Sr2RuPtIn4 (#38) by r²SCAN → imaginary part of the interband dielectric function at 3 eV 11, imaginary part of the interband dielectric function at 5 eV 4.8
TiAu4Al (#12) by r²SCAN → imaginary part of the interband dielectric function at 3 eV 21, imaginary part of the interband dielectric function at 5 eV 9.1
La4YSe5 (#87) by r2SCAN+rVV10 → imaginary part of the interband dielectric function at 0.5 eV 19, imaginary part of the interband dielectric function at 0.75 eV 6.5, imaginary part of the interband dielectric function at 1 eV 3.4, imaginary part of the interband dielectric function at 1.25 eV 2.6, imaginary part of the interband dielectric function at 1.5 eV 2.4, imaginary part of the interband dielectric function at 2 eV 2.3
LaPdPtGe2 (#129) by r²SCAN → imaginary part of the interband dielectric function at 3 eV 7.8, imaginary part of the interband dielectric function at 5 eV 8.0
ScZrZnAl (#99) by r²SCAN → imaginary part of the interband dielectric function at 3 eV 15, imaginary part of the interband dielectric function at 5 eV 5.5
AgGa8Al2 (#123) by r²SCAN → imaginary part of the interband dielectric function at 0.5 eV 148, imaginary part of the interband dielectric function at 0.75 eV 106, imaginary part of the interband dielectric function at 1 eV 91, imaginary part of the interband dielectric function at 1.25 eV 81, imaginary part of the interband dielectric function at 1.5 eV 68, imaginary part of the interband dielectric function at 2 eV 27
Ti3PdAl4 (#123) by r²SCAN → imaginary part of the interband dielectric function at 3 eV 12, imaginary part of the interband dielectric function at 5 eV 10
La3Mg7Ge4 (#12) by r²SCAN → imaginary part of the interband dielectric function at 0.5 eV 46, imaginary part of the interband dielectric function at 0.75 eV 28, imaginary part of the interband dielectric function at 1 eV 33, imaginary part of the interband dielectric function at 1.25 eV 26, imaginary part of the interband dielectric function at 1.5 eV 25, imaginary part of the interband dielectric function at 2 eV 22
FeAu (#123) by r²SCAN → imaginary part of the interband dielectric function at 0.5 eV 39, imaginary part of the interband dielectric function at 0.75 eV 25, imaginary part of the interband dielectric function at 1 eV 20, imaginary part of the interband dielectric function at 1.25 eV 17, imaginary part of the interband dielectric function at 1.5 eV 16, imaginary part of the interband dielectric function at 2 eV 9.4
Ba2Pt4ZnGe3 (P-4m2) by r²SCAN → imaginary part of the interband dielectric function at 0.5 eV 69, imaginary part of the interband dielectric function at 0.75 eV 43, imaginary part of the interband dielectric function at 1 eV 27, imaginary part of the interband dielectric function at 1.25 eV 18, imaginary part of the interband dielectric function at 1.5 eV 17, imaginary part of the interband dielectric function at 2 eV 12
VWIr2 (#65) by r²SCAN → imaginary part of the interband dielectric function at 0.5 eV 34, imaginary part of the interband dielectric function at 0.75 eV 17, imaginary part of the interband dielectric function at 1 eV 17, imaginary part of the interband dielectric function at 1.25 eV 25, imaginary part of the interband dielectric function at 1.5 eV 27, imaginary part of the interband dielectric function at 2 eV 29
Ba2Cu3Si5 (Ibam) by r²SCAN → imaginary part of the interband dielectric function at 0.5 eV 90, imaginary part of the interband dielectric function at 0.75 eV 51, imaginary part of the interband dielectric function at 1 eV 29, imaginary part of the interband dielectric function at 1.25 eV 19, imaginary part of the interband dielectric function at 1.5 eV 15, imaginary part of the interband dielectric function at 2 eV 18
Sc3Rh2Zn (#123) by r²SCAN → imaginary part of the interband dielectric function at 3 eV 8.4, imaginary part of the interband dielectric function at 5 eV 12
Ta3Si (#62) by r²SCAN → imaginary part of the interband dielectric function at 0.5 eV 70, imaginary part of the interband dielectric function at 0.75 eV 52, imaginary part of the interband dielectric function at 1 eV 47, imaginary part of the interband dielectric function at 1.25 eV 36, imaginary part of the interband dielectric function at 1.5 eV 29, imaginary part of the interband dielectric function at 2 eV 24
YAu4Bi (#216) by r²SCAN → imaginary part of the interband dielectric function at 0.5 eV 67, imaginary part of the interband dielectric function at 0.75 eV 57, imaginary part of the interband dielectric function at 1 eV 35, imaginary part of the interband dielectric function at 1.25 eV 39, imaginary part of the interband dielectric function at 1.5 eV 41, imaginary part of the interband dielectric function at 2 eV 33
LaMgCoAl2 (P4/mmm) by r²SCAN → imaginary part of the interband dielectric function at 3 eV 17, imaginary part of the interband dielectric function at 5 eV 7.2